## reaction [Sn(H2O)5]²⁺ + C3H3N2⁻ ⇌ [Sn(C3H4N2)(OH)(H2O)2]⁺ + 2 H2O in aqueous solution, ligand, in any protonation state: pyrazole
ωB97M-V/C-PCM//B3LYP-D4 with no outer waters results
remark: the same calculation in ωB97M-V/SMD missed its lab check
log10 of the complex formation constant at 25 °C: 28.2

## reaction [Cd(H2O)7]²⁺ + C6H4N3⁻ ⇌ [Cd(C6H4N3)(H2O)5]⁺ + 2 H2O in aqueous solution, ligand, in any protonation state: benzotriazole
r2SCAN-D4/SMD//B3LYP-D4 with no outer waters results
remark: the same calculation in ωB97M-V/SMD missed its lab check; the method's mean absolute error on like measurements is 8.8 log units
log10 of the complex formation constant at 25 °C: 7.8